PtSe2, Cl(Se) in a sheet, with 4.17% chlorine
functional: r2SCAN
thickness t measured between outermost atomic centres: 2.739 Å
doped-site bond distance d_avg, averaged over the 3 nearest neighbours: 2.588 Å
ΔA_atom/A_atom: -0.054 %

CaYAuGe (F-43m), Si substituting for Ge, 1 in 8
functional: PET-OMat-S (machine-learned potential)
substitution energy E_sub: 0.4 eV